With DFT-PBEsol, we obtain for Sn2SeSO10 (space group C2) a calculated bandgap of 2.3 eV.